DFT-LDA gives mercury(I) bromide (HgBr) [I4/mmm] (+3.38% shear strain between [110] and [001]) an electron effective mass of 0.34 m_e.
DFT-LDA gives disodium tungstate (Na₂WO₄) [Fd3̄m] (+2.4% biaxial strain in the (001) plane) an electron effective mass of 0.56 m_e.
DFT (PBE) predicts that Ti₂CaBaO₆ [P4/mmm] has an electron effective mass of 0.60 m_e.
mBJ gives Zn₄CdMgO₆ [Cm] (-2.4% uniaxial strain along [010], other dimensions held) an electron effective mass of 0.36 m_e.
revPBE predicts that calcite-type ScBO3 [R-3c] (+3.6% shear strain between [0001] and [1-100]) (remark: doubtful) has an electron effective mass of 1.56 m_e.
r2SCAN+D3(BJ) predicts that Ga₃P₂As [Imm2] (remark: doubtful) has an electron effective mass of 0.31 m_e.
PBE+D3(BJ) predicts that MoWO₄ [Cm] (at 1.5 GPa) (remark: doubtful) has an electron effective mass of 0.64 m_e.
RPBE predicts that InScN2 [P4/mmm] (remark: doubtful: the gap is so narrow that the bands may be inverted) has an electron effective mass of 0.08 m_e.
DFT-LDA gives GaYSb2 [P3m1] an electron effective mass of 0.05 m_e.
PBEsol+D3 predicts that ZnCdTe₂ [P3m1] (+0.75% biaxial strain in the (0001) plane) has an electron effective mass of 0.09 m_e.
r2SCAN meta-GGA predicts that Ti₃SrBa₂O₉ [Cmmm] (at 10 GPa) has an electron effective mass of 0.60 m_e.
r2SCAN+D3(BJ) predicts that zirconium(IV) chloride (ZrCl₄) [P2/c] (at 1.5 GPa) has an electron effective mass of 2.29 m_e.
DFT-LDA gives AlInPAs [R3m] (+1.6% biaxial strain in the (11-20) plane, other dimensions held) an electron effective mass of 0.07 m_e.
DFT-LDA gives Ge2Sc2Te5 [P-3m1] (+1% uniaxial strain along [1-100]) (remark: doubtful) an electron effective mass of 0.42 m_e.
BLYP+D3 gives Mg₃CdSe₂Te₂ [Pm] an electron effective mass of 0.16 m_e.
GLLB-SC predicts that CsGeI2Br [Pmmm] (+2% uniaxial strain along [100], other dimensions held) (remark: doubtful) has an electron effective mass of 0.25 m_e.
r2SCAN meta-GGA gives Na6AsPO8 [P23] (at 2.5 GPa) an electron effective mass of 0.48 m_e.
DFT (PBE) gives Pb₆Se₅Te [P3m1] an electron effective mass of 0.23 m_e.
DFT (PBEsol) predicts that a two-dimensional structure of PtSnS₄ (+3% uniaxial strain along a shortest lattice vector, other dimensions held) has an electron effective mass of 0.53 m_e.
DFT (PBE) predicts that HfZrSnO6 [P3m1] (at 2.5 GPa) has an electron effective mass of 0.69 m_e.
TPSS gives ScGe2TaO6 [Fm-3m] (at 3 GPa) an electron effective mass of 0.28 m_e.
DFT (PBEsol) gives Au₃CsS₂ [P3̄m1] an electron effective mass of 0.34 m_e.
DFT (PBEsol) gives AlScLuYO₆ [R3] (on the lattice of LuInScAlO6) an electron effective mass of 2.02 m_e.
optB88-vdW gives Ta₂LiAgO₆ [R3] an electron effective mass of 0.86 m_e.
DFT-LDA gives SnGeSi₃ [Cm] (remark: doubtful: the gap is so narrow that the bands may be inverted) an electron effective mass of 0.23 m_e.
GFN1-xTB (tight binding) gives 15R-silicon carbide (-0.5% uniaxial strain along [0001]) an electron effective mass of 0.55 m_e. Experimentally, unstrained SiC (15R, R3m) has an electron mass of 1 m_e.
RPBE gives Al₄PAs₃ [Pmm2] (+2.25% biaxial strain in the (001) plane) an electron effective mass of 0.34 m_e.
SCAN predicts that Al₃BP₄ [R3m] (on the lattice of Al3BAs4) has an electron effective mass of 0.19 m_e.
SCAN gives a two-dimensional structure of BiSbS₃ (+1.5% biaxial strain in its plane) an electron effective mass of 0.16 m_e.
DFT (PBE) predicts that AlBN₂ [Cm] (+1% biaxial strain in the (001) plane, other dimensions held) has an electron effective mass of 0.76 m_e.
DFT (PBE) gives AlSc₂BiO₆ [R3] an electron effective mass of 0.90 m_e.
DFT (PBEsol) gives BiRbS₂ [R3̄m] an electron effective mass of 0.23 m_e.